Simulation summary

H interstitial defect in a low-density amorphous InGaZnO4 network (5.24 g cm⁻³), charge -1, H coordinated by 2 In (1.86 Å, 2.09 Å), nearest-neighbour O of H at 2.53 Å by r²SCAN (remark: a learned potential made the glass; this method's wavenumbers just missed their lab check) -> maximum harmonic vibrational wavenumber of H 1431 1/cm, net charge on H by Bader partitioning -0.45 e
amorphous SiO2 with 4.1 OH per nm², reaction O-H* + SiH2(NEt2)2 → O-SiH(NEt2)2* + H2 (SiH2(NEt2)2 = bis(diethylamino)silane), 1.45 nm² cell, gas at 10 Pa by transition-state theory on ωB97M-V//r²SCAN+rVV10 (remark: r2SCAN+rVV10 missed its lab check on sticking probabilities; one patch of a glass that a learned potential made; the adsorbed and transition states count from slightly different forms of the surface; the slab has a lower form; with estimated vibrations) -> log10(net TOF / s⁻¹) at 150 °C, without competing reactions -8.9, log10(net TOF / s⁻¹) at 250 °C, without competing reactions -8.0, log10(net TOF / s⁻¹) at 350 °C, without competing reactions -7.4, log10(net TOF / s⁻¹) at 450 °C, without competing reactions -6.9
alpha-Al2O3 (space group R-3c), interstitial Cl by HSE06 (remark: the guest may have taken a host atom's site; this charge state isn't settled) -> nearest-neighbor Cl-Al distance (charge state +1) 2.14 Å, nearest-neighbor Cl-Al distance (charge state -1) 2.18 Å
a-In–Ga–Zn–O with cation ratio In:Ga:Zn = 4:2:3, O atom (bonded to 2 In and 2 Zn; 3.94 Å from the defect) at an O vacancy holding two H (charge 0; as two H on metals; the missing O was bonded to 3 In and 1 Zn; nearest metals Zn at 2.1 Å, In at 2.2 Å, In at 2.3 Å, In at 2.5 Å and Zn at 3.1 Å) by HSE06 on r²SCAN geometries (remark: such values missed their lab check; a learned potential made the glass) -> C_Q(¹⁷O) -2.17 MHz
monoclinic HfO2 (space group P21/c), W on Hf's site, charge +2, no free-carrier scattering, 1e20 defects/cm³, 300 K, relaxation-time approximation by HSE06 (partly with r²SCAN force constants) + T-matrix and Boltzmann transport (remark: the same calculation in r2SCAN missed its lab check on dopants that give free carriers; the defect's scattering is probably a little low; the change in the bonds probably reaches beyond the atoms calculated; the host's anharmonic force constants fit less well than usual) -> frequency up to which the spectral thermal conductivity integrates to 50% of κ_lat 2.2 THz, phonon mean-free-path threshold below which 50% of heat conduction occurs 43 nm
gas-phase dissociative ionization e⁻ + Me2C=CH2 → CH3C(CH)CH3⁺ (rearranged) + H + 2 e⁻, parent molecule: isobutene by ωB97M-V//ωB97X-D3(BJ) -> thermochemical threshold Eth(0 K) 11.72 eV
the Σ59 (7-13)[11-2] symmetric tilt grain boundary in CsCl-type RhAl by r²SCAN -> shortest aluminum-aluminum distance 2.58 Å, d_min(Al-Rh) 2.40 Å, shortest rhodium-rhodium distance 2.49 Å
F on O's site in amorphous In-Ga-Zn oxide (In:Ga:Zn = 4:1:1), at an O site originally bonded to In at 2.11 Å, In at 2.11 Å, In at 2.11 Å, Fermi level at the conduction band minimum, against ½F2 and ½O2 by DD-PBE0 (remark: a learned potential made the glass; not checked against measurements; one site in one model; may include the glass's own relaxation) -> energy required to form the defect in charge state +1 -0.82 eV, energy required to form the defect in charge state -1 0.47 eV
isolated system of one neutral magnesium atom and one neutral thallium atom, in the lowest electronic state located by scalar-relativistic r²SCAN -> excitation energy from the lowest to the next electron configuration found at 0.25 Å 0.06 eV, excitation energy from the lowest to the next electron configuration found at 0.35 Å 0.46 eV, excitation energy from the lowest to the next electron configuration found at 0.45 Å 0.15 eV, excitation energy from the lowest to the next electron configuration found at 0.9 Å 0.68 eV, excitation energy from the lowest to the next electron configuration found at 1 Å 0.98 eV, excitation energy from the lowest to the next electron configuration found at 1.3 Å 0.97 eV
initially clean Mo(100) after adsorption of 15.2 S atoms per nm², reaction H2S(g) → S(surface) + H2(g), simulation cell with a 0.79 nm² cross-section parallel to the surface by RPBE//r²SCAN+rVV10 (remark: r2SCAN+rVV10 missed its lab check; a rebuilt layer, which a real surface needn't reach; r2SCAN+rVV10's magnetism here may be an artefact) -> mean energy of reaction for building up this coverage from zero -1.52 eV
amorphous In-Ga-Zn oxide (In:Ga:Zn = 5:1:3), O atom (neighbours Zn at 2.05 Å (which has 4 O), In at 2.15 Å (6 O), In at 2.21 Å (5 O), In at 2.27 Å (6 O); 2.4 Å from the defect) at an O vacancy (charge +2; the missing O was bonded to 4 In; nearest metals In at 2.2 Å, In at 2.4 Å, In at 2.4 Å, In at 2.4 Å and Zn at 3.6 Å) by HSE06 on r²SCAN geometries (remark: such values missed their lab check; a learned potential made the glass) -> C_Q(¹⁷O) 2.72 MHz, electric field gradient asymmetry parameter 0.39
aqueous cleavage of the Si-Si bond of Si(OH)-Si at a corner of a ten-atom cage cut from silicon and capped with H, as on a (111) face (a cluster model of silicon) by water, neat H₂O, associative path, 3 added explicit H₂O by r²SCAN-D4/SMD//B3LYP-D4 (remark: this method missed its lab check; the vibrations don't confirm a saddle) -> activation free energy ΔG‡ from the isolated reactants to TS1 at 25 °C (H transfer with formation of the Si-O bond) 87.7 kJ mol⁻¹
amorphous In-Ga-Zn oxide (In:Ga:Zn = 2:1:1), Ga atom (bonded to 5 O at 1.83 to 2.25 Å), defect-free, quenched sample 6 by HSE06 on r²SCAN geometries (remark: such values missed their lab check; a learned potential made the glass) -> nuclear quadrupole coupling constant C_Q of ⁷¹Ga 22.2 MHz
V_O near the orthorhombic Hf0.5Zr0.5O2(100)/amorphous Al2O3 interface, 0.7 Å into the amorphous Al2O3 from interface 1, total charge +2, reaction: H in the O vacancy + H on a nearby anion → the vacancy + H2 by HISS (remark: one path at one site in one model; the reactants have a lower arrangement; not checked against measurements) -> forward activation energy 0.65 eV, energy of reaction (final minus initial state) 0.39 eV
a-In–Ga–Zn–O with cation ratio In:Ga:Zn = 3:1:2, Zn atom (bonded to 4 O at 1.89 to 2.39 Å), sample 3, generated by quenching, no defect introduced by r²SCAN (remark: such values missed their lab check; a learned potential made the glass) -> C_Q (e²qQ/h) of ⁶⁷Zn 41.4 MHz, electric field gradient asymmetry parameter 0.53
gas-phase ion-pair formation e⁻ + NEtMe → NEt⁺ (rearranged) + CH3⁻ + e⁻, parent molecule: ethylmethylaminyl radical by r²SCAN-D4//ωB97X-D3(BJ) (remark: not checked against measurements) -> thermochemical threshold Eth(0 K) 9.92 eV
loss of O from cyclo[CH(O)CHCHCHCHCH](a) to yield C6H6(a) + O(a) on Ir(111) by rev-vdW-DF2 -> O-C bond length in the transition state (breaking bond) 1.90 Å, magnitude of the TS imaginary frequency with the slab atoms held fixed 386 1/cm, q_ads(TS), net Bader charge -0.67 e, ZPE difference between transition state and initial state -0.05 eV
the aqueous cleavage of the Si-O bond of Si(OH)3-OSiH3 (a cluster model of SiO2) by HF2⁻, 2 further explicit waters, etchant at 1 mol/L, associative path by r²SCAN-D4/SMD//B3LYP-D4 (remark: this method missed its lab check) -> Gibbs free energy of activation ΔG‡ at 25 °C for the greatest climb from the reactants or any previously reached minimum 46.7 kJ mol⁻¹, base-10 logarithm of the per-bond Eyring rate in s⁻¹ at 25 °C and an etchant concentration of 1 mol L⁻¹ 4.6
gas-phase reaction SiH3Cl → SiH2Cl + H by ωB97M-V//PBE0-D3(BJ) in PySCF -> bond-breaking enthalpy at 298 K 386.0 kJ mol⁻¹
clean GaN (10-10) facet, reaction NH3(g) → NH2* + H* (dissociative adsorption; NH2 goes to the Ga atom and H to the N atom) at two bonded surface atoms (bare Ga and bare N), cell cross-section 1.32 nm² parallel to the surface by r²SCAN+rVV10 (remark: this method missed its lab check on barriers; a state may be no true minimum) -> reverse barrier 1.16 eV
interstitial H in a stack of orthorhombic Hf0.5Zr0.5O2 between TiN(111) electrodes with 5.6 more O per nm², 8.1 Å from the electrode's outer plane at interface 1, in the orthorhombic Hf0.5Zr0.5O2, 6.3×10¹³ per cm² by LAK (remark: one site in one model; only one void was searched; not checked against measurements) -> formation energy at the metal gate Fermi level, chemical potential from H2 molecules 0.14 eV
amorphous SiO2 (OH/Si = 1/6, modeled as Si36O75H6), reaction Si-O + HCl → Si-Cl + H-O of one molecule with one Si-O bond, one bond chosen as representative, 1.64 Å long, coordination 4 O at the attacked Si and 2 Si at the leaving O, angle at that O 132° by transition-state theory on r²SCAN+rVV10 (remark: not checked against measurements; the glass is a bond-switching model; the highest of 2 saddles; no tunnelling or back reaction) -> log10(A/s⁻¹) at 25 °C (ZPE term included in A) 12.1, log10(k/s⁻¹) at 400 °C, with the molecule already next to the bond -2.7, log10(A/s⁻¹) at 400 °C (ZPE term included in A) 11.5, log10(k/s⁻¹) at 900 °C, with the molecule already next to the bond 3.2, log10(A/s⁻¹) at 900 °C (ZPE term included in A) 11.3
amorphous indium-zinc oxide (5:1 In:Zn), In atom (bonded to 5 O; to 6 O without the defect; 2.45 Å from the defect) at an O vacancy (charge +2; the missing O was bonded to 4 In and 1 Zn; nearest metals Zn at 2.2 Å, In at 2.5 Å, In at 2.6 Å, In at 2.7 Å and In at 2.8 Å) by r²SCAN (remark: such values missed their lab check, which had only other elements; a learned potential made the glass) -> ¹¹⁵In NMR quadrupolar coupling parameter C_Q 80 MHz, electric field gradient asymmetry parameter 0.48
aqueous conversion of [Hf(NH2O)(OH)3(H2O)2] (distorted pentagonal bipyramidal, singlet, ligand bound by 1 O on N and 1 amine N) to [Hf(NH2O)(OH)3(H2O)] (trigonal prismatic, singlet, ligand bound by 1 O on N and 1 amine N), balanced by liquid water; ligand, in any protonation state: hydroxylamine by PBE0-D3(BJ)/SMD//B3LYP-D4 with no outer waters (remark: not checked against measurements) -> standard Gibbs energy change (ΔG°, 25 °C) 1.3 kJ mol⁻¹
TS3 (GeF3-OGe(OH)3 + H3PO4, Ge–O cleavage path, GeO2 cluster model, aq.), 3 further explicit waters, etchant at 1 mol/L, associative path; at this point: 2 H transfers by B3LYP-D4/C-PCM -> length of the Ge–O bond to the leaving group 1.928 Å, imaginary frequency magnitude 441 1/cm
bond-breaking step CCHCHCHC(C)CHC* → CCHC(C)CHCHCC* + hydrogen adatom on ruthenium (0001) with a preadsorbed CO density of 3.9 nm⁻², 1.02 nm² of surface per periodic cell by harmonic transition-state theory on RPBE//rev-vdW-DF2 (remark: the barrier may be too high, as the path starts above the reactants' lowest state) -> decadic logarithm of the forward rate coefficient in s⁻¹ at 200 °C -2.4, decadic logarithm of the forward rate coefficient in s⁻¹ at 300 °C 0.4, decadic logarithm of the forward rate coefficient in s⁻¹ at 400 °C 2.4, 300 °C reverse rate constant per site at unit coverages, log10(k/s⁻¹) 3.7
hexagonal ZnO (space group No. 186), (10-10) IDB*, 2×10²⁰ e⁻/cm³ in the conduction band by HSE06 on r²SCAN geometries (remark: not checked against measurements; the cell has little or no gap) -> fault energy per unit area 151 mJ/m²
SiH3Cl surface species on a CoSi2(111) slab with silicon termination by r²SCAN+rVV10//rev-vdW-DF2 (remark: the same calculation in rev-vdW-DF2 missed its lab check) -> adsorption energy E_ads (negative = bound) -0.29 eV, energy of formation from SiH4(g), HCl(g) and H2(g) -1.08 eV
triclinic Ge4Se3S (space group No. 2), substitutional boron on the germanium site (B(Ge)), ordered compound, not a random alloy, Wyckoff site 2i, 3 × Se at d_avg = 2.55 Å by HSE06 (remark: not checked against measurements) -> (+/-) level relative to the valence band maximum 1.06 eV, (+/-) level's depth below the conduction band minimum 0.42 eV
a-In–Ga–Zn–O with cation ratio In:Ga:Zn = 1:1:4, O atom (neighbours Zn at 1.93 Å (which has 2 O), Zn at 2.05 Å (4 O), In at 2.14 Å (5 O), In at 2.15 Å (5 O); 3.14 Å from the defect) at an O vacancy (charge 0; the missing O was bonded to 1 In and 3 Zn; nearest metals Zn at 1.5 Å, Zn at 1.7 Å, Zn at 1.8 Å, In at 2.3 Å and Zn at 3.3 Å) by r²SCAN with half a core hole (remark: such values missed their lab check; a learned potential made the glass) -> change in oxygen K-edge X-ray absorption onset energy from that of the same atom without the defect 0.22 eV, O K-edge XAS spectral centroid relative to that of the same atom in the absence of the defect 0.06 eV
Sc in place of Al paired with O in place of N at the 180° domain wall on (10-10) in wurtzite AlN, the zigzag inversion boundary IDB*, charge +1, defect at (0.333, 0.667, 0) and (0.667, 0.333, 0) of the non-polar parent's cell, one defect per 93 Å² of wall by r²SCAN on r²SCAN+rVV10 geometries (remark: not checked against measurements; uncorrected for its images' field, which can attract the wall) -> energy of attraction between the defect and the domain wall (negative if they repel) 0.090 eV, absolute energy difference between the two domains 0.000 eV
[NbOF2(OH)(H2O)2] in aqueous solution, singlet state, octahedral geometry by B3LYP-D4/C-PCM with 12 explicit outer waters -> av. Nb–F bond distance 1.978 Å, mean bond length ⟨Nb–O_oxo⟩ 1.746 Å, mean Nb–O(hydroxo) distance 1.891 Å, average niobium–water bond length 2.259 Å, number of hydrogen bonds donated to outer-sphere water molecules 5, number of hydrogen bonds donated to the solute by outer-shell water molecules 4